Formula	Symmetry	Case	Method	Remark	Surface energy [J/m²]
La2IrAgSb2 (11-20)	R3m, No. 160	4.7 Å film	DFT (PBEsol)	doubtful: it includes the strain energy of another functional's geometry	0.9